With GGA-PBEsol, we obtain for CdSiCl₆ [R3̄] an E_f of -1.04 eV per atom.
Calculations on Fe₂AgGa₃ [P4/mmm] with optPBE-vdW yield an E_f of 0.01 eV per atom.
Calculations on VZr₃S₇Se [P3m1] with rVV10 yield an E_f of -1.42 eV per atom.
Calculations on Ca3V2O7 [I4/mmm] with r²SCAN yield an E_f of -3.03 eV per atom.
With BEEF-vdW, we obtain for CuPdSn2S6 [Cm] (remark: doubtful: it includes the strain energy of another functional's geometry) an E_f of -0.30 eV per atom.
Calculations on TaTiW₂Mo₂ [I4/mmm] with r²SCAN yield an E_f of -0.12 eV per atom.
With GGA-PBEsol, we obtain for MnCo₄Al₂Cd [Pmmm] an E_f of -0.17 eV per atom.
With vdW-DF2, we obtain for Nb₃CrAl₂C₂ [P3m1] (remark: doubtful: it includes the strain energy of another functional's geometry) an E_f of -0.34 eV per atom.
Calculations on ordered Rb₁.₅K₀.₅CuSb [Pm] with GGA-PBEsol yield an E_f of -0.27 eV per atom.
Calculations on Ca₄NiAg₃ [Pmm2] with r²SCAN (remark: doubtful: it includes the strain energy of another functional's geometry) yield an E_f of -0.21 eV per atom.
With HSE06, we obtain for scandium dioxide (ScO₂) [P4₂/mnm] an E_f of -2.38 eV per atom.
Calculations on Ba2Cu4Sn2SeS5Te2 [P1] with r²SCAN (remark: doubtful: it includes the strain energy of another functional's geometry) yield an E_f of -0.81 eV per atom.
Calculations on Li2MnSnSe4 [I-4] with GGA-PBEsol yield an E_f of -0.69 eV per atom.
Calculations on Ba₄PBiS [I4mm] with HSE06 yield an E_f of -1.26 eV per atom.
With HSE06+D3(BJ), we obtain for Li2TeCl6 [P-31c] (remark: doubtful: it includes the strain energy of another functional's geometry) an E_f of -1.28 eV per atom.
Calculations on ordered In₀.₂₅Ga₀.₇₅As₀.₇₅Sb₀.₂₅ [R3m] with MACE-MPA-0 (machine-learned potential) yield an E_f of -0.22 eV per atom.